Within hybrid DFT (HSE06), H_i near the a-La₂O₃/a-HfO₂ interface (3.8 Å deep in the amorphous HfO₂ measured from interface #1, number of bonds: 1 to O for charge +1 e, 2 to Hf and 2 to La for charge -1 e) (remark: one site in one model; its depth differs with its charge; this method missed its lab check; includes rebonding) is found to have a 1D configuration coordinate offset ΔQ, charge states +1/-1 of 14.9 amu^½ Å.
The Va_Al–Ga_Al complex in 2H-aluminium nitride (net magnetization 2 μB (q = +1), 3 μB (q = 0)) was studied in DFT (r2SCAN) (remark: may be a broken-symmetry spin state), where its mass-weighted lattice relaxation ΔQ between the +1 and 0 charge states equals 0.82 amu^½ Å and its max. atomic displacement, +1/0 equals 0.05 angstrom.
The Sc_Si–Sc_Si complex in 4H-carborundum (Si(k) and Si(k) sites, total magnetization 0 μ_B (q = 0) and 1 μ_B (q = -1), metastable structure at q = -1) was studied in DFT (r2SCAN) (remark: the spin is unsure; may be a broken-symmetry spin state), where its mass-weighted lattice relaxation ΔQ between the 0 and -1 charge states equals 0.97 amu^½ Å and its max. atomic displacement, 0/-1 equals 0.11 angstrom.
As_O in α-aluminium oxide (total spin moment of 0 μB in the +3 charge state and 1 μB in the +2 charge state, with a metastable structure in the +2 charge state) was studied in DFT (r2SCAN) (remark: it has rearranged away from the named sites; one charge is never the lowest (negative U)), where its mass-weighted lattice relaxation ΔQ between the +3 and +2 charge states equals 3.77 amu^½ Å and its max. atomic displacement, +3/+2 equals 0.36 angstrom.